At the r²SCAN+D3(BJ) level, elemental selenium [Pbam] (remark: doubtful: it includes the strain energy of another functional's geometry) shows a relative energy E_rel (reference: P3121 structure) of 182.1 meV atom⁻¹. According to LDA, Y2HfSiO7 [Cm] has a formation enthalpy of -3.73 eV/atom. At the PET-OMat-S (machine-learned potential) level, IrPtSi₂ [Pmn2₁] shows a volume of 14.9 A^3/atom. At the PBE level, a nanosheet of ReSeTe shows a density of states N(E) averaged over approximately EF ± 0.2 eV of 0.775 states/eV per atom.